cubic Al2Au (Fm-3m, no. 225), free-standing (110) slab, 1.06 nm thick,, 5-layer slab at 300 K, current in the [1-10] direction; PBEsol on rescaled r2SCAN geometries (remark: not checked against measurements); ballistic conductance divided by width (Gb/W) 9.47 G₀/nm; ballistic electrical conductance divided by cross-section area 0.692 ×10¹⁵ S/m²; ballistic conductance per unit area relative to bulk 0.965; conductivity relative to bulk at the same constant relaxation time 0.751
OsSi (Pm-3m), free-standing 1.46 nm thick (110) film, 7 atomic layers, 300 K, current along [001]; RPBE on rescaled r2SCAN geometries (remark: not checked against measurements); ballistic Landauer conductance per unit width at μ − EF = -0.2 eV 13.5 G₀/nm; ballistic Landauer conductance per unit width at μ − EF = -0.1 eV 12.4 G₀/nm; ballistic Landauer conductance per unit width at μ − EF = +0.1 eV 11.0 G₀/nm; ballistic Landauer conductance per unit width at μ − EF = +0.2 eV 11.3 G₀/nm
tetragonal NW2 (I4_1/amd, no. 141), free-standing (001) slab, 1.18 nm thick,, 18 atomic layers, W planes terminating both faces, slab boundary 0.14 Å above the next N layer, 300 K, current along the in-plane ⟨100⟩ axis of lower conductance; PBEsol on rescaled r2SCAN geometries (remark: not checked against measurements); ballistic Landauer conductance per unit width at μ − EF = -0.2 eV 9.11 G₀/nm; ballistic Landauer conductance per unit width at μ − EF = -0.1 eV 9.35 G₀/nm; ballistic Landauer conductance per unit width at μ − EF = +0.1 eV 8.34 G₀/nm; ballistic Landauer conductance per unit width at μ − EF = +0.2 eV 7.93 G₀/nm
tetragonal Al3Zr (I4/mmm, no. 139), free-standing (001) slab, 5.38 nm thick,, D0₂₃, 37 layers, double-sided Al termination with the cleavage plane 2.14 Å above the next Al/Zr layer, 300 K, conduction along [110]; r2SCAN (remark: not checked against measurements); ballistic Landauer conductance per unit width at μ − EF = -0.2 eV 27.8 G₀/nm; ballistic Landauer conductance per unit width at μ − EF = -0.1 eV 28.8 G₀/nm; ballistic Landauer conductance per unit width at μ − EF = +0.1 eV 30.6 G₀/nm; ballistic Landauer conductance per unit width at μ − EF = +0.2 eV 31.0 G₀/nm
trigonal Al3Pd2 (P-3m1, no. 164), free-standing (11-20) slab, 0.42 nm thick,, 2-layer slab at 300 K, current in the [1-100] direction; r2SCAN (remark: not checked against measurements); ballistic conductance divided by width (Gb/W) 5.45 G₀/nm; ballistic electrical conductance divided by cross-section area 1.00 ×10¹⁵ S/m²; ballistic conductance per unit area relative to bulk 1.83; conductivity relative to bulk at the same constant relaxation time 1.12
tetragonal Pt2Si (I4/mmm, no. 139), free-standing (112) slab, 0.81 nm thick,, 4-layer slab at 300 K, current in the [11-1] direction; RPBE on rescaled r2SCAN geometries (remark: not checked against measurements); ballistic Landauer conductance per unit width at μ − EF = -0.2 eV 8.52 G₀/nm; ballistic Landauer conductance per unit width at μ − EF = -0.1 eV 8.79 G₀/nm; ballistic Landauer conductance per unit width at μ − EF = +0.1 eV 8.65 G₀/nm; ballistic Landauer conductance per unit width at μ − EF = +0.2 eV 8.81 G₀/nm
cubic CTa (Fm-3m, no. 225), free-standing (111) slab, 1.16 nm thick,, thickness 9 atomic layers, two Ta-terminated surfaces, T = 300 K, I ∥ [10-1]; r2SCAN (remark: not checked against measurements); ballistic Landauer conductance per unit width at μ − EF = -0.2 eV 5.19 G₀/nm; ballistic Landauer conductance per unit width at μ − EF = -0.1 eV 4.97 G₀/nm; ballistic Landauer conductance per unit width at μ − EF = +0.1 eV 8.67 G₀/nm; ballistic Landauer conductance per unit width at μ − EF = +0.2 eV 9.44 G₀/nm
cubic AlSc (Pm-3m, no. 221), free-standing (100) slab, 1.86 nm thick,, thickness 11 atomic layers, two Al-terminated surfaces, T = 300 K, I ∥ [011]; RPBE on rescaled r2SCAN geometries (remark: not checked against measurements); ballistic conductance divided by width (Gb/W) 10.4 G₀/nm; ballistic electrical conductance divided by cross-section area 0.431 ×10¹⁵ S/m²; ballistic conductance per unit area relative to bulk 1.11; conductivity relative to bulk at the same constant relaxation time 1.05
hexagonal Co (P6_3/mmc, no. 194), free-standing (10-10) slab, 1.7 nm thick,, 16-atomic-layer slab, Co termination on both sides, each cut 0.71 Å above the adjacent layer, 300 K, current ∥ [0001]; PBEsol (remark: not checked against measurements); ballistic Landauer conductance per unit width at μ − EF = -0.2 eV 22.4 G₀/nm; ballistic Landauer conductance per unit width at μ − EF = -0.1 eV 22.5 G₀/nm; ballistic Landauer conductance per unit width at μ − EF = +0.1 eV 23.9 G₀/nm; ballistic Landauer conductance per unit width at μ − EF = +0.2 eV 24.2 G₀/nm
orthorhombic Si2Ti (Fddd, no. 70), free-standing (111) slab, 1.24 nm thick,, cell setting a shortest and c longest, 20 layers thick, Si termination top and bottom with the cut 0.28 Å above the next Si layer, ordered adsorbed F at 4.4 nm⁻² on the top side only, 300 K, current flowing along [1-10]; PBEsol on rescaled r2SCAN geometries (remark: not checked against measurements); ballistic conductance divided by width (Gb/W) 6.65 G₀/nm; ballistic electrical conductance divided by cross-section area 0.417 ×10¹⁵ S/m²; ballistic conductance per unit area relative to bulk 0.669; conductivity relative to bulk at the same constant relaxation time 0.287